Computed values

According to GGA-PBE, RbKCl2 (P4/mmm) has a Voigt–Reuss–Hill shear modulus of 8.40 GPa, a Young's modulus E in the Hill approximation of 21.34 GPa, a highest Γ-point phonon frequency of the simulation cell of 135.1 cm-1, an energy relative to the composition-weighted average of KCl and RbCl in their Fm-3m forms of 8.376 meV atom⁻¹, a Hill-averaged Poisson ratio of 0.270 and an aggregate compressional wave velocity VP of 3.391 km/s. Experimentally, K0.5Rb0.5Cl (alloy, rock salt, Fm-3m) has a shear modulus of 8.34 GPa (300 K, Hill average from single-crystal constants, resonance), a Poisson's ratio of 0.288 (300 K, Hill average from single-crystal constants, resonance) and a longitudinal speed of sound of 3.393 km/s (300 K, Hill average from single-crystal constants, resonance). At the PET-OMAD-S (machine-learned potential) level, half-Heusler MgAuSn (F-43m) shows a Voigt–Reuss–Hill shear modulus of 30.83 GPa, a Young's modulus E in the Hill approximation of 80.93 GPa, a C11 of 104.8 GPa, a C12 of 55.64 GPa, a C44 of 35.89 GPa and a Hill-averaged Poisson ratio of 0.313. According to PET-OMAD-S (machine-learned potential), PbSnSeTe (R3m) has a Voigt–Reuss–Hill shear modulus of 16.85 GPa, a Young's modulus E in the Hill approximation of 44.94 GPa, a C11 of 70.43 GPa, a C12 of 21.13 GPa, a C13 of 42.99 GPa and a C33 of 51.31 GPa. According to PET-OMat-S (machine-learned potential), TiTaCN (P3m1) has a Voigt–Reuss–Hill shear modulus of 108.7 GPa, a Young's modulus E in the Hill approximation of 286.9 GPa, a C11 of 479.0 GPa, a C12 of 168.3 GPa, a C13 of 146.2 GPa and a C33 of 505.0 GPa.